Calculated properties

At the scalar-relativistic r²SCAN level, a two-atom system of uncharged Mg and Co in free space (lowest electronic state found, spin-unrestricted) shows a net number of unpaired electrons at 0.45 Å of 1, a net number of unpaired electrons at 0.5 Å of 1, a net number of unpaired electrons at 0.6 Å of 1, a net number of unpaired electrons at 0.7 Å of 1, a net number of unpaired electrons at 0.8 Å of 1 and a net number of unpaired electrons at 0.9 Å of 1.
At the scalar-relativistic PBE0 level, a two-atom system of uncharged Rb and Pb in free space (lowest electronic state found, spin-unrestricted) (remark: unlike r2SCAN's) shows a net number of unpaired electrons at 0.6 Å of 3.
At the scalar-relativistic Hartree-Fock level, a two-atom system of uncharged Mg and La in free space (lowest electronic state found, spin-unrestricted) (remark: unlike r2SCAN's) shows a net number of unpaired electrons at 0.45 Å of 3, a net number of unpaired electrons at 0.5 Å of 3, a net number of unpaired electrons at 1.3 Å of 5, a net number of unpaired electrons at 1.8 Å of 3 and a net number of unpaired electrons at 2 Å of 3.
According to scalar-relativistic Hartree-Fock, a two-atom system of uncharged Zr and Ru in free space (lowest electronic state found, spin-unrestricted) (remark: unlike r2SCAN's) has a net number of unpaired electrons at 0.35 Å of 2, a net number of unpaired electrons at 0.4 Å of 0.00, a net number of unpaired electrons at 0.45 Å of 4, a net number of unpaired electrons at 0.6 Å of 0.00 and a net number of unpaired electrons at 0.7 Å of 0.00.
According to scalar-relativistic r²SCAN, an isolated pair of neutral Rb and La atoms (lowest electronic state found, spin-unrestricted) (remark: spin-contaminated, so the true ground state's may differ) has a net number of unpaired electrons at 1.3 Å of 4, a net number of unpaired electrons at 1.5 Å of 0.00, a net number of unpaired electrons at 1.6 Å of 0.00, a net number of unpaired electrons at 1.8 Å of 2, a net number of unpaired electrons at 2 Å of 2 and a net number of unpaired electrons at 3 Å of 2.
According to scalar-relativistic r²SCAN, a two-atom system of uncharged La and Bi in free space (lowest electronic state found, spin-unrestricted) has a net number of unpaired electrons at 0.4 Å of 2, a net number of unpaired electrons at 0.45 Å of 2, a net number of unpaired electrons at 0.5 Å of 2, a net number of unpaired electrons at 0.6 Å of 2, a net number of unpaired electrons at 0.8 Å of 2 and a net number of unpaired electrons at 0.9 Å of 6.
At the scalar-relativistic Hartree-Fock level, a two-atom system of uncharged Rh and Bi in free space (lowest electronic state found, spin-unrestricted) (remark: unlike r2SCAN's) shows a net number of unpaired electrons at 0.6 Å of 2, a net number of unpaired electrons at 1.6 Å of 2, a net number of unpaired electrons at 1.8 Å of 4, a net number of unpaired electrons at 2 Å of 4 and a net number of unpaired electrons at 2.2 Å of 4.
According to scalar-relativistic ωB97M-V, a two-atom system of uncharged K and W in free space (lowest electronic state found, spin-unrestricted) (remark: unlike r2SCAN's) has a net number of unpaired electrons at 0.9 Å of 1 and a net number of unpaired electrons at 1 Å of 3.